DFT results

With HSE06, we obtain for the Cl–Sc complex (Cl_{C}–Sc_{Si}) in 4H-SiC (4H polytype, charge -1, spin 1/2, on the hexagonal site of C and the quasi-cubic site of Si, about C1 symmetry, nucleus: Cl with 2 Si at 2.14 to 2.38 Å and 1 Sc at 2.33 Å, part of the defect, 2.38 Å from the atom with the most spin) (remark: the isotropic part lacks core polarization; in a test radical the isotropic part was over 25% off the all-electron value) an isotropic ³⁵Cl hyperfine coupling a of 45.9 MHz and an axial ³⁵Cl hyperfine coupling b (A∥ = a + 2b) of 2.55 MHz.

Calculations on a Cl-on-O substitution (Cl_{O}) in cubic Y₂O₃ in Ia3̄, No. 206 (charge -1, spin 1, about C1 symmetry, nucleus: Cl with 4 Y at 2.54 to 2.75 Å and 2 O at 2.90 Å, part of the defect, 2.66 Å from the atom with the most spin) with DD-PBE0 on HSE06 geometries (remark: the isotropic part lacks core polarization) yield an isotropic ³⁵Cl hyperfine coupling a of 6.17 MHz and an axial ³⁵Cl hyperfine coupling b (A∥ = a + 2b) of 0.36 MHz.